Calculated properties

[rev-vdW-DF2//r2SCAN+rVV10] bare rutile-phase TiO2(110) slab, reaction Ti* + 2 Zn(CH3)2(g) → [2 Zn in Ti's place]* + Ti(CH3)4(g) at a top Ti atom (originally bonded to 5 O), surface unit cell of 1.15 nm² (remark: not checked against measurements; sensitive to the slab's thickness): conversion-step reaction energy (negative = exothermic) = 3.92 eV
[HSE06-D3(BJ)//r2SCAN+rVV10] clean Sc2O3(111) slab with the bixbyite structure, reaction Sc* + WCl6(g) → [1 W in Sc's place, with 3 Cl adsorbed]* + ScCl3(g) at a top Sc atom (originally bonded to 5 O), surface unit cell of 1.67 nm² (remark: not checked against measurements): conversion-step reaction energy (negative = exothermic) = -5.57 eV